A Zn atom (bonded to 4 O; 3.29 Å from the defect) at interstitial H (charge -1; as a hydroxyl; nearest metals Zn at 2.5 Å, Zn at 2.6 Å, Zn at 2.7 Å, Zn at 2.8 Å and Zn at 2.9 Å) in amorphous gallium zinc oxide with an atomic Ga:Zn ratio of 1:5 was studied in DFT-r2SCAN (remark: not checked against measurements; a learned potential made the glass; metals trap two of the electrons, and in HSE06 such forms are almost never as stable as charge +1; includes a lasting rearrangement of the glass; without the cell's charged background, about 0.2 eV higher per unit of positive charge; with the core hole its sign may differ), where its initial-state ΔBE(Zn 1s) vs. the Zn mean in the defect-free film equals 0.04 eV and its initial-state ΔBE(Zn 1s) vs. the same atom without the defect equals -0.03 eV.